{"formula": "Pd3Te2 (0001) surface", "sg": "R32", "case": "10.6 Å thick film", "xc": "HISS", "remark": "doubtful: it includes the strain energy of another functional's geometry", "surface energy σ [J/m2]": 1.2}
{"formula": "Mg2Si (100) surface", "sg": "P4/nmm", "case": "10.3 Å thick film", "xc": "WC", "remark": "doubtful: it includes the strain energy of another functional's geometry", "surface energy σ [J/m2]": 0.9}
{"formula": "Y3PtIn5 (10-10) surface", "sg": "P-62m", "case": "6.4 Å thick film", "xc": "PET-OMat-S (machine-learned potential)", "surface energy σ [J/m2]": 0.9}
{"formula": "CdAlSbS (11-20) surface", "sg": "R3m", "case": "10.6 Å thick film", "xc": "PBEsol", "surface energy σ [J/m2]": 0.5}
{"formula": "K2SCl4Br2 (101) surface", "sg": "I4/m", "case": "22.7 Å thick film", "xc": "SevenNet-l3i5 (machine-learned potential)", "surface energy σ [J/m2]": 0.0}
{"formula": "BaCa2Zn2Ga2 (11-20) surface", "sg": "R-3m", "case": "9.1 Å thick film", "xc": "HSE06", "remark": "doubtful: it includes the strain energy of another functional's geometry", "surface energy σ [J/m2]": 0.8}
{"formula": "LaScNiS3 (010) surface", "sg": "P2_1/m", "case": "9.3 Å thick film", "xc": "LDA+U", "remark": "doubtful: it includes the strain energy of another functional's geometry", "surface energy σ [J/m2]": 1.2}
{"formula": "Zr3RhCo2Ga3 (10-10) surface", "sg": "P-62m", "case": "6.0 Å thick film", "xc": "r2SCAN", "surface energy σ [J/m2]": 2.3}
{"formula": "YbFe2Ge2", "sg": "I4/mmm", "case": "(100) surface, 5.8 Å film", "xc": "PBEsol", "surface energy σ [J/m2]": 1.8}
{"formula": "NbW", "sg": "P4/nmm", "case": "(001) surface, 12.9 Å film", "xc": "PET-OMAD-S (machine-learned potential)", "surface energy σ [J/m2]": 2.8}
{"formula": "ordered Mg2.5Zn0.5Ga2 (110) surface", "sg": "P4/mmm", "case": "4.7 Å thick film", "xc": "HSE06", "remark": "doubtful: it includes the strain energy of another functional's geometry", "surface energy σ [J/m2]": 0.6}
{"formula": "ordered InAs0.2Sb0.8 (100) surface", "sg": "I-4", "case": "20.3 Å thick film", "xc": "GAM", "remark": "doubtful: it includes the strain energy of another functional's geometry", "surface energy σ [J/m2]": 0.4}
{"formula": "Mg8AuAl2", "sg": "Immm", "case": "(001) surface, 7.1 Å film", "xc": "rev-vdW-DF2", "remark": "doubtful: it includes the strain energy of another functional's geometry", "surface energy σ [J/m2]": 0.8}
{"formula": "La3P2 (11-20) surface", "sg": "R-3m", "case": "8.3 Å thick film", "xc": "HSE06", "remark": "doubtful: it includes the strain energy of another functional's geometry", "surface energy σ [J/m2]": 1.0}
{"formula": "LaFeSi2", "sg": "Cmcm", "case": "(001) surface, 8.0 Å film", "xc": "MACE-MPA-0 (machine-learned potential)", "surface energy σ [J/m2]": 1.4}
{"formula": "SrNi4Sn2 (101) surface", "sg": "I4/mcm", "case": "10.9 Å thick film", "xc": "SevenNet-l3i5 (machine-learned potential)", "surface energy σ [J/m2]": 1.0}